First-principles data

At the r2SCAN level, La migration by the vacancy mechanism in NbB2 (P6/mmm) (on Nb's site, paired with a vacancy of Nb) shows a q_Bader(La) at the transition state of 1.23 e, a μ(La) at the transition state of 0 Bohr magnetons, a relaxation volume ΔV_rel at the transition state of 16.4 Å³, a shortest La-B interatomic distance at the saddle point of 2.52 angstrom and a shortest La-Nb interatomic distance at the saddle point of 3.09 angstrom.

According to r2SCAN, La diffusion via vacancies in Os (osmium) (P63/mmc) (occupying the Os lattice site, associated with a missing Os atom) has a q_Bader(La) at the transition state of 1.07 e, a μ(La) at the transition state of 0 Bohr magnetons, a relaxation volume ΔV_rel at the transition state of 10.0 Å³ and a shortest La-Os interatomic distance at the saddle point of 2.66 angstrom.

According to r2SCAN, the (Si_La–O_i) defect complex in hexagonal lanthanum sesquioxide (defect charge -1, O site with CN = 4, host d(O–La) = 2.37–2.45 Å) has a mean QTAIM charge q(La) of 3 atoms 6.2 Å from the centre of the defect of 2.08 e and a La Bader charge (one atom, 7.4 Å from the defect center) of 2.06 e.

At the r2SCAN level, an isolated La atom dissolved in a-SiOC (9% C, no H) (defect charge +1, ensemble average over cells) (remark: the glass is a bond-switching model; a saddle is unconfirmed; charge or spin leaves the guest in some cells) shows a Bader charge of La at the transition state of migration of 1.97 e and a strain energy of the glass at the transition state of migration of 5.65 eV.

According to r2SCAN, La on Ti's site in amorphous Ru50Ti50 (mean over sites) (remark: a learned potential made the glass) has an electrons lost by La according to Bader charge analysis of 0.78 e, a Bader atomic volume of La of 19.0 Å³, a local moment on the La atom of 0 Bohr magnetons and a first-neighbour distance of the La atom of 2.55 angstrom.

At the r2SCAN level, La diffusion via vacancies in NiSi2 (nickel disilicide) (Fm-3m) (occupying the Si lattice site, associated with a missing Si atom) shows a Bader charge on La in the most stable configuration of 1.38 e, a μ(La) in the lowest-energy state of 0 Bohr magnetons, a ΔV_rel (ground state) of 8.2 Å³, a minimum La-Ni distance in the ground state of 2.43 angstrom and a minimum La-Si distance in the ground state of 3.08 angstrom.